Computed values

- CuPS3 (space group P4_2/mnm, No. 136): r²SCAN formation enthalpy -0.33 eV per atom
- SnGe2SiSe8 (space group P-4, No. 81): MS-PBEl (remark: doubtful: it relaxed to a cell whose proportions differ from the given one's by over 8%) absorption edge at α = 10 μm⁻¹ 2.486 eV, R(589 nm) 25.32 %, 589 nm refractive index 3.026, extinction coefficient at 589 nm 0.008, 193 nm refractive index 1.656, extinction coefficient at 193 nm 1.767
- Sc3Se2S2 (space group C2/m, No. 12): r²SCAN shortest Sc–X distance (X in the first shell) 2.551 Å, first-shell Sc bond distance (max.) 2.786 Å
- C10H10Cl4N2Pt (space group C2/m, No. 12), at 6 GPa: DD-r2SCANH computed bandgap energy 2.92 eV